Relaxed structures from a DFT study of interstitial H at the Zn core of the 30° Shockley partial in ZnTe (F-43m)

They can include metastable forms and reference structures, such as a clean host or a free molecule. Learned potentials proposed many of the starting structures, and made any amorphous part.

The defect in the perfect supercell (HTe288Zn288, net moment 0.7 μB), relaxed in r2SCAN:
577
Lattice="22.469 -21.184 0 22.469 21.184 0 0 0 17.2967" pbc="T T T"
Zn 27.461 -14.134 -0.002
Zn 29.951 -10.605 -0.001
Te 29.883 -7.96 -0.001
Zn 17.48 -7.064 -0.002
Zn 32.376 -7.104 0.002
Te 17.482 -4.417 -0.002
Zn 12.489 -3.532 -0.002
Zn 19.979 -3.535 -0.001
Te 12.489 -0.885 -0.002
Te 19.979 -0.888 -0.001
Zn 7.495 -0.004 -0.002
Zn 14.986 -0.003 -0.001
Zn 22.475 -0.003 -0.002
Te 22.475 2.645 -0.002
Zn 9.992 3.527 -0.002
Zn 17.483 3.528 -0.002
Te 9.991 6.171 -0.002
Te 17.481 6.172 -0.001
Zn 12.49 7.056 -0.002
Zn 19.974 7.06 -0.002
Te 12.494 9.699 0
Te 19.979 9.705 -0.001
Zn 15.021 10.496 0.003
Zn 35.821 -6.791 1.422
Zn 31.22 -3.543 2.142
Zn 21.227 -17.657 2.16
Te 21.224 -15.009 2.16
Te 28.709 -15.016 2.16
Zn 16.233 -14.125 2.161
Zn 23.72 -14.128 2.161
Te 16.231 -11.477 2.16
Te 23.716 -11.481 2.161
Te 31.201 -11.493 2.159
Zn 11.239 -10.593 2.16
Zn 18.728 -10.596 2.16
Zn 26.213 -10.599 2.161
Te 26.195 -7.951 2.167
Te 33.61 -7.997 2.17
Te 11.239 -7.945 2.16
Te 18.726 -7.948 2.16
Zn 13.736 -7.063 2.16
Zn 21.222 -7.066 2.161
Zn 28.687 -7.067 2.175
Te 6.248 -4.415 2.16
Te 13.737 -4.416 2.16
Te 21.226 -4.418 2.161
Te 28.714 -4.417 2.161
Te 36.215 -4.304 2.166
Zn 8.744 -3.533 2.161
Zn 16.234 -3.534 2.161
Zn 23.723 -3.535 2.161
Zn 38.733 -3.524 2.167
Te 1.254 -0.887 2.16
Te 8.744 -0.885 2.161
Te 16.234 -0.887 2.161
Te 23.723 -0.887 2.16
Te 31.212 -0.888 2.159
Te 38.709 -0.872 2.156
Zn 3.748 -0.006 2.16
Zn 11.24 -0.003 2.161
Zn 18.731 -0.004 2.161
Zn 26.221 -0.004 2.159
Zn 33.7 0.02 2.171
Zn 41.203 0.001 2.159
Te 3.748 2.642 2.16
Te 11.24 2.643 2.161
Te 18.73 2.642 2.161
Te 26.219 2.645 2.159
Te 41.2 2.65 2.159
Te 33.703 2.666 2.166
Zn 6.244 3.522 2.161
Zn 13.737 3.527 2.161
Zn 21.225 3.528 2.16
Zn 28.716 3.528 2.159
Zn 36.205 3.532 2.16
Te 13.739 6.171 2.162
Te 21.225 6.175 2.161
Te 28.715 6.177 2.16
Te 36.204 6.181 2.16
Zn 8.737 7.048 2.161
Zn 16.24 7.047 2.174
Zn 23.72 7.06 2.16
Zn 31.209 7.063 2.16
Te 16.242 9.681 2.196
Te 23.722 9.707 2.16
Te 31.211 9.71 2.16
Zn 11.239 10.554 2.173
Zn 18.726 10.59 2.161
Zn 26.216 10.59 2.16
Te 18.755 13.235 2.192
Te 26.222 13.238 2.16
Zn 21.238 14.114 2.173
Zn 28.716 14.122 2.16
Te 21.231 16.765 2.161
Zn 23.722 17.648 2.16
Te 14.902 13.292 4.2
Te 22.473 -18.542 4.322
Zn 24.968 -17.659 4.323
Te 17.479 -15.009 4.322
Te 24.968 -15.011 4.323
Zn 19.976 -14.129 4.323
Zn 27.465 -14.128 4.323
Te 12.487 -11.475 4.322
Te 19.973 -11.48 4.323
Te 27.462 -11.48 4.322
Zn 14.984 -10.595 4.323
Zn 22.47 -10.598 4.324
Zn 29.962 -10.598 4.322
Te 22.463 -7.95 4.325
Te 14.983 -7.947 4.322
Te 29.949 -7.949 4.329
Zn 9.991 -7.062 4.323
Zn 17.479 -7.065 4.323
Zn 24.957 -7.065 4.329
Te 9.993 -4.415 4.322
Te 17.482 -4.418 4.322
Te 24.97 -4.417 4.323
Te 32.457 -4.419 4.319
Te 39.954 -4.435 4.324
Zn 4.998 -3.533 4.323
Zn 12.489 -3.533 4.323
Zn 19.978 -3.534 4.323
Zn 27.469 -3.535 4.323
Zn 34.951 -3.529 4.349
Te 4.999 -0.885 4.323
Te 12.489 -0.886 4.323
Te 19.979 -0.887 4.323
Te 27.467 -0.886 4.322
Te 34.952 -0.874 4.325
Te 42.445 -0.891 4.321
Zn 7.495 -0.002 4.323
Zn 14.986 -0.004 4.324
Zn 22.475 -0.003 4.322
Zn 29.965 -0.006 4.32
Zn 37.454 -0.005 4.321
Te 7.495 2.645 4.323
Te 14.985 2.642 4.323
Te 22.474 2.644 4.322
Te 29.963 2.645 4.321
Te 37.452 2.646 4.321
Zn 9.992 3.53 4.323
Zn 17.483 3.52 4.327
Zn 24.97 3.528 4.321
Zn 32.455 3.538 4.327
Zn 39.949 3.525 4.322
Te 9.994 6.176 4.322
Te 17.487 6.163 4.334
Te 24.97 6.176 4.322
Te 32.457 6.185 4.324
Zn 12.493 7.064 4.325
Zn 19.977 7.06 4.325
Zn 27.465 7.059 4.322
Zn 34.956 7.06 4.323
Te 12.506 9.705 4.329
Te 19.979 9.705 4.327
Te 27.467 9.707 4.322
Zn 22.472 10.587 4.325
Zn 29.962 10.592 4.322
Zn 14.989 10.688 4.333
Te 22.488 13.234 4.332
Te 29.964 13.24 4.322
Zn 17.386 14.078 4.328
Zn 24.978 14.12 4.326
Te 24.974 16.768 4.323
Zn 19.971 17.64 4.322
Zn 22.47 21.176 4.322
Zn 32.452 -7.069 4.352
Zn 36.26 -7.107 6.428
Zn 21.224 -17.66 6.484
Te 21.224 -15.011 6.484
Te 28.716 -15.008 6.484
Zn 16.231 -14.128 6.484
Zn 23.72 -14.129 6.485
Te 16.23 -11.479 6.484
Te 23.719 -11.48 6.485
Te 31.212 -11.477 6.484
Zn 11.239 -10.593 6.484
Zn 18.727 -10.598 6.485
Zn 26.216 -10.597 6.485
Te 11.24 -7.945 6.484
Te 18.724 -7.95 6.485
Te 26.21 -7.949 6.487
Te 33.724 -7.945 6.492
Zn 13.736 -7.064 6.484
Zn 21.219 -7.066 6.486
Zn 28.708 -7.067 6.491
Te 6.249 -4.414 6.484
Te 13.738 -4.416 6.485
Te 21.226 -4.419 6.484
Te 28.714 -4.417 6.485
Te 36.206 -4.435 6.487
Zn 8.745 -3.532 6.485
Zn 16.234 -3.534 6.485
Zn 23.723 -3.534 6.485
Zn 31.215 -3.538 6.483
Zn 38.696 -3.542 6.475
Te 1.253 -0.887 6.484
Te 8.745 -0.884 6.485
Te 16.235 -0.888 6.485
Te 23.723 -0.886 6.484
Te 31.211 -0.886 6.483
Te 38.7 -0.889 6.482
Zn 3.748 -0.004 6.484
Zn 11.241 -0.001 6.485
Zn 18.731 -0.006 6.487
Zn 26.219 -0.003 6.483
Zn 33.708 0.001 6.487
Zn 41.195 -0.009 6.483
Te 3.75 2.644 6.484
Te 11.241 2.646 6.485
Te 18.732 2.641 6.489
Te 26.218 2.645 6.483
Te 41.197 2.642 6.483
Te 33.706 2.651 6.485
Zn 6.246 3.528 6.484
Zn 13.738 3.529 6.486
Zn 21.226 3.527 6.485
Zn 28.714 3.528 6.482
Zn 36.205 3.527 6.484
Te 13.738 6.175 6.487
Te 21.227 6.174 6.487
Te 28.715 6.177 6.483
Te 36.203 6.176 6.484
Zn 8.745 7.061 6.483
Zn 16.231 7.073 6.484
Zn 23.721 7.058 6.486
Zn 31.208 7.064 6.485
Te 16.228 9.716 6.48
Te 23.724 9.705 6.487
Te 31.211 9.712 6.484
Zn 11.243 10.594 6.479
Zn 18.721 10.594 6.489
Zn 26.218 10.59 6.485
Te 18.718 13.238 6.476
Te 26.224 13.237 6.488
Zn 21.211 14.116 6.482
Zn 28.717 14.123 6.486
Te 21.227 16.765 6.484
Zn 23.72 17.647 6.485
Te 22.473 -18.541 8.646
Zn 24.969 -17.658 8.646
Te 17.479 -15.011 8.646
Te 24.97 -15.009 8.646
Zn 19.976 -14.129 8.646
Zn 27.468 -14.125 8.646
Te 12.486 -11.476 8.646
Te 19.975 -11.481 8.646
Te 27.466 -11.477 8.646
Zn 14.983 -10.596 8.646
Zn 22.471 -10.598 8.647
Zn 29.966 -10.593 8.646
Te 14.982 -7.948 8.646
Te 22.467 -7.95 8.646
Te 29.965 -7.945 8.647
Zn 9.994 -7.061 8.646
Zn 17.478 -7.066 8.647
Zn 24.963 -7.066 8.647
Zn 32.473 -7.071 8.648
Te 9.994 -4.414 8.646
Te 17.482 -4.418 8.647
Te 24.969 -4.417 8.647
Te 32.461 -4.418 8.645
Te 39.946 -4.421 8.643
Zn 4.998 -3.533 8.646
Zn 12.49 -3.531 8.647
Zn 19.979 -3.537 8.647
Zn 27.467 -3.534 8.646
Zn 34.965 -3.546 8.643
Te 4.999 -0.885 8.646
Te 12.49 -0.884 8.647
Te 19.98 -0.89 8.647
Te 27.466 -0.885 8.645
Te 34.955 -0.89 8.643
Te 42.445 -0.889 8.646
Zn 7.495 -0.001 8.647
Zn 14.987 -0.002 8.647
Zn 22.475 -0.004 8.646
Zn 29.963 -0.004 8.643
Zn 37.452 -0.009 8.645
Te 7.496 2.647 8.646
Te 14.987 2.644 8.647
Te 22.476 2.643 8.646
Te 29.962 2.647 8.644
Te 37.452 2.643 8.645
Zn 9.993 3.532 8.647
Zn 17.481 3.535 8.648
Zn 24.971 3.527 8.646
Zn 32.457 3.534 8.643
Zn 39.948 3.523 8.646
Te 9.993 6.179 8.646
Te 17.479 6.182 8.649
Te 24.972 6.175 8.646
Te 32.458 6.182 8.645
Zn 12.491 7.067 8.647
Zn 19.975 7.061 8.648
Zn 27.467 7.059 8.646
Zn 34.956 7.059 8.646
Te 12.49 9.711 8.648
Te 19.977 9.707 8.648
Te 27.469 9.707 8.646
Zn 22.471 10.59 8.647
Zn 29.963 10.594 8.646
Te 14.982 13.239 8.649
Te 22.468 13.237 8.646
Te 29.968 13.241 8.646
Zn 17.475 14.108 8.646
Zn 24.963 14.119 8.646
Te 24.974 16.767 8.646
Zn 19.97 17.643 8.645
Zn 22.47 21.177 8.646
Zn 14.993 10.597 8.651
Zn 21.224 -17.66 10.808
Te 21.224 -15.011 10.808
Te 28.716 -15.007 10.808
Zn 16.232 -14.127 10.807
Zn 23.721 -14.128 10.808
Te 16.231 -11.478 10.808
Te 23.72 -11.48 10.808
Te 31.213 -11.475 10.809
Zn 11.239 -10.592 10.808
Zn 18.727 -10.597 10.808
Zn 26.218 -10.597 10.808
Te 11.24 -7.945 10.809
Te 18.724 -7.949 10.808
Te 26.211 -7.948 10.806
Te 33.725 -7.943 10.803
Zn 13.736 -7.063 10.809
Zn 21.22 -7.066 10.807
Zn 28.709 -7.066 10.803
Te 6.25 -4.413 10.808
Te 13.738 -4.416 10.809
Te 21.226 -4.418 10.809
Te 28.714 -4.416 10.807
Te 36.208 -4.431 10.799
Zn 8.745 -3.531 10.808
Zn 16.235 -3.534 10.809
Zn 23.722 -3.534 10.809
Zn 31.214 -3.536 10.807
Zn 38.699 -3.542 10.812
Te 1.254 -0.887 10.807
Te 8.745 -0.883 10.808
Te 16.235 -0.887 10.809
Te 23.722 -0.886 10.809
Te 31.21 -0.884 10.804
Te 38.7 -0.889 10.807
Zn 3.749 -0.003 10.808
Zn 11.242 0 10.809
Zn 18.732 -0.006 10.807
Zn 26.219 -0.003 10.808
Zn 33.707 0.004 10.798
Zn 41.196 -0.008 10.809
Te 3.75 2.645 10.808
Te 11.242 2.647 10.808
Te 18.732 2.64 10.805
Te 26.219 2.646 10.808
Te 41.197 2.642 10.808
Te 33.705 2.653 10.803
Zn 6.247 3.529 10.809
Zn 13.739 3.531 10.808
Zn 21.227 3.527 10.808
Zn 28.715 3.529 10.807
Zn 36.205 3.528 10.806
Te 13.739 6.176 10.807
Te 21.228 6.174 10.807
Te 28.715 6.177 10.808
Te 36.204 6.177 10.807
Zn 8.745 7.062 10.809
Zn 16.232 7.074 10.814
Zn 23.722 7.059 10.808
Zn 31.209 7.065 10.806
Te 16.227 9.718 10.821
Te 23.725 9.705 10.806
Te 31.211 9.712 10.808
Zn 11.244 10.595 10.815
Zn 18.721 10.594 10.808
Zn 26.219 10.59 10.808
Te 18.718 13.238 10.816
Te 26.225 13.238 10.803
Zn 21.211 14.116 10.81
Zn 28.718 14.123 10.807
Te 21.229 16.766 10.805
Zn 23.722 17.648 10.807
Zn 36.259 -7.101 10.87
Zn 32.452 -7.062 12.94
Zn 34.955 -3.522 12.936
Te 22.474 -18.541 12.97
Zn 24.97 -17.658 12.97
Te 17.48 -15.008 12.97
Te 24.969 -15.01 12.97
Zn 19.977 -14.128 12.97
Zn 27.466 -14.126 12.97
Te 12.487 -11.474 12.97
Te 19.974 -11.479 12.97
Te 27.465 -11.479 12.97
Zn 14.984 -10.594 12.97
Zn 22.471 -10.598 12.969
Zn 29.965 -10.596 12.971
Te 14.984 -7.946 12.971
Te 22.464 -7.949 12.968
Te 29.95 -7.946 12.964
Zn 9.992 -7.061 12.97
Zn 17.48 -7.064 12.971
Zn 24.958 -7.065 12.964
Te 9.994 -4.414 12.97
Te 17.482 -4.417 12.971
Te 24.97 -4.416 12.97
Te 32.46 -4.413 12.97
Te 39.96 -4.433 12.962
Zn 5 -3.531 12.97
Zn 12.49 -3.532 12.971
Zn 19.979 -3.534 12.971
Zn 27.469 -3.534 12.97
Te 5 -0.884 12.97
Te 12.49 -0.885 12.97
Te 19.979 -0.887 12.971
Te 27.466 -0.885 12.969
Te 34.951 -0.869 12.96
Te 42.447 -0.889 12.97
Zn 0.003 -0.006 12.97
Zn 7.496 -0.001 12.97
Zn 14.986 -0.003 12.971
Zn 22.475 -0.003 12.971
Zn 29.964 -0.004 12.968
Zn 37.454 -0.003 12.969
Te 7.496 2.646 12.97
Te 14.986 2.643 12.97
Te 22.475 2.644 12.971
Te 29.963 2.647 12.968
Te 37.452 2.648 12.969
Zn 9.993 3.532 12.97
Zn 17.485 3.521 12.967
Zn 24.971 3.528 12.971
Zn 32.455 3.54 12.961
Zn 39.95 3.527 12.969
Te 9.994 6.178 12.971
Te 17.488 6.164 12.962
Te 24.971 6.176 12.971
Te 32.458 6.187 12.967
Zn 12.493 7.066 12.969
Zn 19.979 7.06 12.969
Zn 27.466 7.06 12.97
Zn 34.957 7.062 12.969
Te 12.506 9.707 12.966
Te 19.98 9.705 12.967
Te 27.468 9.708 12.97
Zn 22.473 10.588 12.968
Zn 29.962 10.593 12.97
Zn 14.989 10.689 12.972
Te 22.489 13.235 12.959
Te 29.965 13.241 12.97
Zn 17.389 14.082 12.966
Zn 24.979 14.121 12.966
Te 24.975 16.769 12.969
Zn 19.976 17.642 12.967
Te 14.904 13.296 13.096
Zn 21.228 -17.656 15.132
Te 21.225 -15.008 15.132
Te 28.71 -15.015 15.133
Zn 16.233 -14.124 15.132
Zn 23.721 -14.128 15.132
Te 16.232 -11.476 15.132
Te 23.717 -11.48 15.132
Te 31.201 -11.491 15.135
Zn 11.239 -10.592 15.132
Zn 18.729 -10.596 15.132
Zn 26.214 -10.598 15.131
Te 33.601 -7.999 15.121
Te 11.24 -7.944 15.132
Te 18.726 -7.948 15.133
Te 26.196 -7.95 15.125
Zn 13.736 -7.063 15.133
Zn 21.222 -7.065 15.132
Zn 28.689 -7.065 15.12
Te 6.249 -4.414 15.132
Te 13.738 -4.415 15.133
Te 21.226 -4.417 15.133
Te 28.715 -4.416 15.131
Te 36.219 -4.303 15.114
Zn 8.744 -3.532 15.133
Zn 16.234 -3.533 15.133
Zn 23.723 -3.534 15.133
Zn 31.22 -3.54 15.147
Zn 38.736 -3.524 15.118
Te 1.255 -0.886 15.131
Te 8.745 -0.885 15.132
Te 16.234 -0.887 15.133
Te 23.724 -0.886 15.133
Te 31.211 -0.885 15.128
Te 38.71 -0.872 15.132
Zn 3.75 -0.005 15.132
Zn 11.241 -0.002 15.133
Zn 18.731 -0.004 15.133
Zn 26.221 -0.004 15.133
Zn 33.698 0.023 15.115
Zn 41.203 0.003 15.132
Te 3.748 2.643 15.132
Te 11.24 2.644 15.132
Te 18.731 2.642 15.133
Te 26.22 2.645 15.133
Te 33.703 2.669 15.123
Te 41.201 2.651 15.132
Zn 6.245 3.524 15.133
Zn 13.738 3.529 15.133
Zn 21.226 3.529 15.133
Zn 28.716 3.529 15.132
Zn 36.206 3.534 15.13
Te 13.739 6.172 15.131
Te 21.226 6.175 15.133
Te 28.715 6.178 15.132
Te 36.205 6.183 15.131
Zn 8.738 7.05 15.133
Zn 16.241 7.047 15.122
Zn 23.721 7.06 15.133
Zn 31.21 7.063 15.132
Te 16.243 9.682 15.104
Te 23.723 9.707 15.132
Te 31.211 9.711 15.132
Zn 11.241 10.551 15.124
Zn 18.727 10.591 15.134
Zn 26.217 10.591 15.132
Te 18.759 13.236 15.099
Te 26.223 13.239 15.132
Zn 21.242 14.117 15.119
Zn 28.716 14.122 15.133
Te 21.233 16.767 15.129
Zn 23.724 17.649 15.132
Zn 35.819 -6.797 15.842
Te 22.473 -18.541 17.294
Zn 24.969 -17.661 17.295
Te 17.482 -15.003 17.294
Te 24.965 -15.013 17.295
Zn 19.979 -14.125 17.295
Te 12.487 -11.474 17.294
Te 19.975 -11.477 17.295
Te 27.454 -11.487 17.295
Zn 14.984 -10.594 17.295
Zn 22.472 -10.597 17.295
Te 14.983 -7.946 17.295
Te 22.467 -7.949 17.295
Zn 9.992 -7.062 17.295
Zn 24.963 -7.066 17.294
H 35.062 -6.251 17.282
Te 9.993 -4.415 17.295
Te 24.97 -4.417 17.295
Te 32.477 -4.428 17.291
Te 39.96 -4.42 17.291
Zn 4.999 -3.533 17.295
Zn 27.469 -3.537 17.294
Zn 34.968 -3.442 17.287
Te 4.999 -0.886 17.295
Te 27.469 -0.887 17.294
Te 42.45 -0.886 17.293
Te 34.939 -0.806 17.29
Zn 0.006 -0.006 17.294
Zn 29.968 -0.004 17.293
Zn 37.456 0.011 17.292
Te 7.495 2.643 17.295
Te 14.986 2.643 17.295
Te 29.964 2.646 17.294
Te 37.457 2.66 17.293
Zn 24.971 3.528 17.294
Zn 32.458 3.535 17.293
Zn 39.954 3.534 17.294
Te 24.97 6.176 17.295
Te 32.458 6.184 17.294
Zn 27.466 7.06 17.294
Zn 34.956 7.061 17.294
Te 27.467 9.708 17.294
Zn 22.471 10.592 17.295
Zn 29.962 10.592 17.295
Te 15.168 13.11 17.289
Te 22.479 13.239 17.294
Te 29.965 13.24 17.295
Zn 17.584 14.116 17.293
Zn 24.971 14.119 17.294
Te 24.974 16.768 17.294
Zn 19.981 17.647 17.294
